Simulation summary

compound; space group; case; theory; remark; E_f [eV]
ordered Mg0.5Zn0.5Te; P3m1; neutral vacancy on the Mg sublattice, supercell size: 36 atoms, reference: pure elements; DFT (PBEsol); -; 3.38
RhPtO4; Cmmm; neutral Rh antisite on the Pt site, supercell size: 24 atoms, reference: pure elements; DFT (PBE); doubtful: it includes the strain energy of another functional's geometry; -1.27
Ge3Si5; R3m; neutral Ge interstitial, 32-atom cell, Si-rich; DFT (PBE); doubtful; 3.32
ordered NbSe1.5Te0.5; P3m1; neutral Te antisite on the Se site (site 1 of 3), +1% biaxial (0001) strain, 24-atom supercell, elemental reference states; optB88-vdW; doubtful: it includes the strain energy of another functional's geometry; 0.71
Mo3CrN4; P-6m2; neutral Cr antisite on the Mo site (site 2 of 2), supercell size: 32 atoms, reference: pure elements; MACE-MPA-0 (machine-learned potential); -; 0.11
B20 NiSi; -; neutral interstitial H, silicon-rich, 32 atoms/cell; SevenNet-l3i5 (machine-learned potential); -; 1.04
ordered Ge0.5Sn0.5O2; P21/c; neutral vacancy on the Ge sublattice, supercell size: 36 atoms, reference: pure elements; r2SCAN meta-GGA; doubtful: it includes the strain energy of another functional's geometry; 12.30
Li2AuGe; F-43m; neutral vacancy on the Li sublattice (next to 4 Ge and 4 Li), supercell size: 32 atoms, reference: pure elements; MACE-MPA-0 (machine-learned potential); -; 0.83
Ge2SiC; P-4m2; neutral C antisite on the Si site, supercell size: 32 atoms, reference: pure elements; DFT (PBE); doubtful: it includes the strain energy of another functional's geometry; 0.24
ordered ZnS0.5Se0.5; P3m1; neutral vacancy on the Zn sublattice (site 2 of 6), supercell size: 36 atoms, reference: pure elements; DFT (PBE); -; 3.88
In2Ga3AlN6; P3m1; neutral Al antisite on the In site (site 2 of 2), supercell size: 36 atoms, reference: pure elements; PBE+D3; doubtful: it includes the strain energy of another functional's geometry; -3.99
Ge7Si; Amm2; neutral Ge vacancy (site 2 of 5), 32-atom cell, Ge-rich; PET-OMAD-S (machine-learned potential); -; 2.23
hcp Rh; P63/mmc; neutral H interstitial, 36-atom cell, from the pure elements; DFT (PBE); -; 0.30
RbKH2; R-3m; neutral H interstitial, 28-atom cell, from the pure elements; DFT-LDA; doubtful: it includes the strain energy of another functional's geometry; 0.96
MgHg2; I4/mmm; neutral vacancy on the Hg sublattice, mercury-rich, 27 atoms/cell; SevenNet-0 (machine-learned potential); doubtful: it relaxed to a cell whose proportions differ from the given one's by over 8%; -0.05
Sc2AlN3; Immm; neutral N vacancy (site 2 of 2), 30-atom cell, from the pure elements; DFT (PBE); -; 3.12